Simulation summary

Formula & Space group & Method & Remark & Result \\
\hline
orthorhombic DyCuS$_2$ & Pnma & HSE06 & 4f levels left out & calculated minimum vertical gap between the valence and conduction bands 2.66 eV \\
tetragonal CsYNi$_4$As$_4$ & P4/nmm & r2SCAN & - & net magnetic moment μ 0.00 μB per atom \\
trigonal Mg$_3$Ti$_2$O$_5$ (10$\bar{1}$0) & P$\bar{3}$m1 & r2SCAN & - & surface formation energy 1.70 J/m² \\
Os(0001) at +1.8% strain, 280 °C, 10000 Pa & - & VASP (RPBE) & counted from water less hydrogen & energy of adsorbed oxygen -0.06 eV \\